MS-PBEl predicts that a neutral Y vacancy in Mg3Y3Ir2Zn (P31m) (27-atom cell, from the pure elements) (remark: doubtful: it includes the strain energy of another functional's geometry) has a ΔEf of 1.6 eV. AM05 gives a neutral missing Si atom in a sheet of AsHf₂SiTe₂ (54-atom supercell) (remark: doubtful) a work function Φ of 4.4 eV. PBEsol+U predicts that Ca2MnO4 (Pbam) has a magnetic moment of 0.4 μB/atom. HISS gives the (110) facet of Mn₅MoV₄ (No. 123) (8.1 Å thick) (remark: doubtful: it includes the strain energy of another functional's geometry) a specific surface energy of 3.9 J/m^2. HSE06 predicts that the (010) surface of Ba5ZnIn2 (Pbam) (14.1 Å film) has a computed band gap of 0.0 eV. PBEsol+D3(BJ) gives an I-on-Se substitution (next to 1 Cd and 3 Mg) in CdMgSe₃Zn (No. 156) (1/12 substitution) (remark: doubtful: it includes the strain energy of another functional's geometry) an energy of substitution of 1.3 eV. r²SCAN gives a neutral As-on-In antisite (next to 2 As and 2 P) in In5Ga3P3As5 (Pmm2) (32-atom cell) a computed HOMO-LUMO energy gap ΔEHL of 0.073 eV. MACE-MPA-0 (machine-learned potential) gives a Ga-on-As substitution in AsCa₃P₂ (No. 189) (1/6 substitution) an energy of substitution of 1.6 eV. PBEsol gives the (100) surface of SrMnIrP2 (I-4m2) (5.9 Å film) a mean nearest-neighbour distance of 2.451 angstrom, a separation of the film's two opposite outermost atomic planes of 4.684 angstrom and a smallest interatomic separation of 2.202 angstrom. HSE06 gives In substituting for Pd in BaPdGa6 (P4/mmm) (1 in 4) an energy of substitution of 1.8 eV. HSE12s gives the (100) facet of CaGeIr₂Ti (No. 119) (4.0 Å thick) a work function Φ of 3.4 eV. r²SCAN gives PSb₃Ti (No. 6) a density of states N(E) averaged over approximately EF ± 0.4 eV of 0.587 states/eV per atom and a highest zone-center phonon frequency of the computed cell of 328.3 cm⁻¹. r²SCAN gives a Sb-on-Se substitution (next to 3 Mg and 1 Zn) in MgS₄Se₂Zn₅ (No. 156) (1/6 substitution) a cell parameter a of 3.897 angstrom, a c-axis lattice parameter of 19.51 angstrom, an average bond length at the dopant site (4 nearest neighbors) of 2.656 angstrom and a per-atom volume change ΔV/V0 of 1.430 %. PET-OMAD-S (machine-learned potential) predicts that a neutral interstitial H atom in Al₃W (No. 12) (W-rich limit, 32-atom supercell) has a ΔEf of 0.2 eV. r²SCAN predicts that a neutral missing Ru atom (next to 8 Ru and 4 Ta) in CoRu₅Ta₂ (No. 123) (32-atom supercell) has a density of states N(E) averaged over approximately EF ± 0.4 eV of 1.058 states/eV per atom. WC predicts that the (110) facet of ordered HgSe₀.₅Te₀.₅ (No. 122) (4.5 Å thick) (remark: doubtful: it includes the strain energy of another functional's geometry) has a specific surface energy of 0.2 J/m^2.